Calculated properties

Crystal & Symmetry & System & Theory & Remark & Result \\
\hline
K$_2$HSBr & P2$_1$/m, #11 & - & PET-MAD-S 1.6 (machine-learned potential) & without LO-TO splitting & highest-frequency Γ mode without LO–TO splitting 2618 cm⁻¹ \\
Cs$_2$Au$_6$Se$_3$S & Cm, #8 & with the lattice vectors of Fr$_2$Au$_6$Se$_3$S & HSE06 hybrid DFT & - & computed E$_g$ 2.56 eV \\
Nb$_3$As & Pm$\bar{3}$n, #223 & - & BEEF-vdW & - & formation energy -0.35 eV atom⁻¹ \\
BeCd$_2$Zn$_2$Te$_5$ & R3m, #160 & with the lattice vectors of BeHg$_2$Zn$_2$Te$_5$ & r2SCAN meta-GGA & - & min. optical phonon freq. at Γ (imag. as negative) 23.42 cm⁻¹ \\
In$_2$C$_3$N$_6$ & C2/m, #12 & - & GGA-PBEsol & - & min. optical phonon freq. at Γ (imag. as negative) 82.53 cm⁻¹ \\
Sb$_4$S$_4$I$_3$Cl & Cm, #8 & with the lattice vectors of Sb$_4$Se$_4$I$_3$Cl & PBEsol+D3(BJ) & - & computed lowest direct bandgap 1.058 eV \\
Ti5Al2 & C2/m & at 12 GPa & HISS & doubtful: the average over energy may be far from the value at the Fermi level itself, and can even change the other way & DOS near E$_F$ (about ±0.2 eV) 0.509 states/eV per atom \\
MgTl$_2$SiTe$_4$ & I$\bar{4}$2m, #121 & - & PET-OMat-S (machine-learned potential) & - & cell volume per atom 33.0 Å³/atom \\